First-principles data

Crystal	Symmetry	Method	Result
La$_{3}$ScGe$_{3}$	P$\bar{6}$2m	r2SCAN meta-GGA	volume 27.2 Å³ per atom
TiNiGe	R3m	r2SCAN meta-GGA	lowest plasma frequency of any direction 0.21 eV; highest plasma frequency of any direction 0.88 eV; root-mean-square Fermi velocity 1.83 10⁵ m/s; resistivity times mean free path 211.1 10⁻¹⁶ Ω m²; resistivity times mean free path, along the best axis 153.2 10⁻¹⁶ Ω m²; resistivity times mean free path, along the worst axis 865.9 10⁻¹⁶ Ω m²
Ge$_{5}$C$_{2}$F$_{2}$	P$\bar{1}$	the learned potential PET-MAD, at its own relaxed structure and not DFT's	volume in a learned potential, at its own relaxed structure 19.19 Å³ per atom; formation energy in a learned potential, at its own relaxed structures -0.672 eV per atom; energy above rivals in a learned potential, at its own relaxed structures 59 meV per atom
NaMnP	R$\bar{3}$m	r2SCAN meta-GGA	bulk modulus 44 GPa
SnMoO3	P-1	r2SCAN+rVV10	formation energy -1.77 eV per atom
ScAl$_{4}$Bi$_{4}$	Pm	r2SCAN+rVV10	density 7.28 g/cm³; energy above competing phases 78 meV/atom; cohesive energy 3.40 eV/atom; states at Fermi level 0.33 per eV per atom
Mg$_{2}$MoO$_{4}$	Fd$\bar{3}$m	r2SCAN meta-GGA	shear modulus 54 GPa; Young's modulus 147 GPa
ScNb2Pd	Pmma	r2SCAN meta-GGA	net magnetic moment 0.00 μB per atom
Zr$_{2}$Fe$_{2}$In(041)	Cmmm	r2SCAN meta-GGA	surface energy 1.59 J/m²
N2S3Cl	C2/m	r2SCAN+rVV10	formation energy 0.26 eV per atom
BaTa$_{5}$Ni$_{3}$	Pbcm	r2SCAN meta-GGA	formation energy -0.16 eV per atom
BiNbO$_{4}$	P2$_{1}$	SCAN	formation energy -2.11 eV per atom
Mo$_{2}$Mn$_{4}$Zn$_{5}$Al$_{2}$B$_{2}$	Cmmm	r2SCAN meta-GGA	volume 13.1 Å³ per atom
NdCo3Ga2	Cmmm	r2SCAN meta-GGA	formation energy -0.25 eV per atom
Nb$_{2}$SeS$_{2}$	P2$_{1}$/m	optB88-vdW	formation energy -1.11 eV per atom
AlGe5Bi2	Pm	r2SCAN+rVV10	net magnetic moment 0.00 μB per atom
Zr3BN5	P-6	r2SCAN meta-GGA	formation energy -1.28 eV per atom
Fe$_{11}$O$_{12}$	P$\bar{1}$	r2SCAN+U	largest atomic moment 3.88 μB; magnetisation 0.00 T; lead of parallel spins over the best other order -52 meV per magnetic atom
LaVO$_{3}$	Pnma	r2SCAN+U	density 6.51 g/cm³; energy above competing phases -61 meV/atom
Fe$_{4}$S$_{3}$	I4/mmm	r2SCAN+rVV10	density 5.31 g/cm³; energy above competing phases 205 meV/atom; cohesive energy 4.38 eV/atom; states at Fermi level 0.65 per eV per atom
SrCa$_{2}$LaLuFe$_{2}$Nb$_{2}$As$_{2}$N$_{6}$S(001)	I4mm	r2SCAN meta-GGA	surface energy 0.52 J/m²
WTe	P6$_{3}$/m	r2SCAN meta-GGA	volume 29.0 Å³ per atom
Co4Ni	P21/m	r2SCAN meta-GGA	calculated band gap 0.00 eV
RuSiO$_{6}$	P2$_{1}$/c	r2SCAN+rVV10	net magnetic moment 0.00 μB per atom